First-principles data

Crystal	Symmetry	Case	Theory	Remark	Result
Zn3Se2Te	I-4m2	uniaxially strained by +3% along [100], zero transverse strain	HSE	-	mean distance to the nearest neighbour 2.530 Å; shortest distance from Se to its first shell of neighbours 2.501 Å; longest distance from Se to its first shell of neighbours 2.531 Å
caesium iodate	R3m	under biaxial strain of -1.6% in the (0001) plane	r²SCAN	doubtful: two programs disagree under PBEsol	mean distance to the nearest neighbour 2.091 Å; shortest distance from O to its first shell of neighbours 1.813 Å; longest distance from O to its first shell of neighbours 1.813 Å
Y3GeS2	C2/c	lattice fixed to that of La3GeS2	r²SCAN	-	mean distance to the nearest neighbour 2.972 Å; mean distance from the Y site to its 6 nearest neighbours 3.016 Å
scandium trichloride	-	2D slab	r²SCAN	-	mean distance to the nearest neighbour 2.497 Å; height between the outermost atoms 2.840 Å; lattice constant a 6.413 Å; mean distance from the Sc site to its 6 nearest neighbours 2.497 Å
CuSnOS	P4/nmm	lattice fixed to that of CuGeOS	r2SCAN+rVV10	-	mean distance to the nearest neighbour 2.229 Å; mean distance from the Sn site to its 4 nearest neighbours 2.134 Å
CrCu4	I4/m	lattice fixed to that of CrIr4	GGA-PBEsol	-	mean distance to the nearest neighbour 2.646 Å; mean distance from the Cu site to its 12 nearest neighbours 2.674 Å
K2ZrTaO6	Fm-3m	(001)-plane biaxial strain: +2.25%, cell clamped out of plane	r²SCAN	-	mean distance to the nearest neighbour 2.200 Å; shortest distance from O to its first shell of neighbours 1.990 Å; longest distance from O to its first shell of neighbours 2.156 Å
pyrite-type tin(IV) oxide	-	sheared by +1.12% between the [110] and [001] axes	HSE	-	mean distance to the nearest neighbour 2.075 Å; shortest distance from O to its first shell of neighbours 2.071 Å; longest distance from O to its first shell of neighbours 2.089 Å